DFT results

When Al8ZrY3 (space group #156) is calculated with r²SCAN, the number of electrons in occupied 4d states per Y atom is 2.3, the occupied Y 4d band center relative to the Fermi level is -1.86 eV, the number of electrons in occupied 4d states per Zr atom is 3.1, the occupied Zr 4d band center relative to the Fermi level is -1.49 eV, the number of electrons in occupied 3p states per Al atom is 2.2 and the occupied Al 3p band center relative to the Fermi level is -3.18 eV.
We ran r2SCAN+rVV10 on MgPbRb2Br6 (space group #14) and found that its energy above hull (E_hull) is 22 meV atom⁻¹, its cohesive energy is 3.18 eV atom⁻¹, its mass per unit volume is 4.41 g/cm^3 and its SOC-corrected formation energy is -1.601 eV atom⁻¹.
We ran r²SCAN on Al2GaZnAg (space group #11) and found that its number of electrons in occupied 4d states per Ag atom is 9.8, its occupied Ag 4d band center relative to the Fermi level is -5.74 eV, its number of electrons in occupied 3d states per Zn atom is 10, its occupied Zn 3d band center relative to the Fermi level is -7.81 eV, its number of electrons in occupied 4s states per Ga atom is 1.2 and its occupied Ga 4s band center relative to the Fermi level is -5.90 eV.
When bismuth orthovanadate (BiVO4) (space group #15) is calculated with r²SCAN, the m*_DOS (electrons) is 6.3 m₀, the N_C (300 K) is 3.9e+20 per cm³, the energy distance from the lowest conduction band to the next is 0.07 eV, the hole effective mass is 1.5 m₀, the m*_DOS,h is 2.3 m₀ and the N_V (300 K) is 8.8e+19 per cm³.